First-principles data

formula	case	method	remark	result
gaseous SnMe3(OMe)	-	PBE0-D3(BJ)	-	dipole moment 2.01 D; HOMO energy level -7.00 eV; theoretical H-L gap 6.55 eV; E_ZPE 391.0 kJ/mol; standard molar entropy at 298 K 450 J/(mol K); harmonic ν̃ of the most intense IR band 1125 cm-1
hydroxylated monoclinic HfO2(-111), with 2.3 terminal OH and 2.3 bridging OH per nm²	N atom (in C6H18HfN3O3; bonded to 2 C and Hf, and to Hf of the surface; one of 2 alike) of the adsorbed product of the step O-Hf(NMe2)3* + O3 → O-Hf(NMe2)2(NMeCH2-OOOH)* (earlier: Hf(NMe2)4 binds at O-H and loses NMe2 as HNMe2), coverage 0.76 per nm²	r²SCAN+rVV10	the product may have lower forms	smallest bonded N–C distance 1.47 Å; d_max(N–C) 1.49 Å; bond distance R(N–Hf) 2.18 Å; N–Hf bond length to the surface 2.37 Å; vertical offset Δz from the highest non-H atom of the pre-adsorption surface 0.7 Å